{"compound": "Ni4TiGe", "space_group": "C2/m, #12", "method": "DFT (r2SCAN)", "permittivity at 633 nm (ε1)": 7.1, "permittivity at 633 nm (ε2)": 21}
{"compound": "Ga6PtMg", "space_group": "C2/m, #12", "method": "DFT (r2SCAN)", "permittivity at 633 nm (ε1)": -14, "permittivity at 633 nm (ε2)": 30}
{"compound": "Au4Pd2Sr", "space_group": "I4/mmm, #139", "method": "DFT (r2SCAN)", "permittivity at 633 nm (ε1)": -5.1, "permittivity at 633 nm (ε2)": 19}
{"compound": "SnPt2Ni2Si", "space_group": "P4mm, #99", "method": "DFT (r2SCAN)", "permittivity at 633 nm (ε1)": -1.7, "permittivity at 633 nm (ε2)": 20}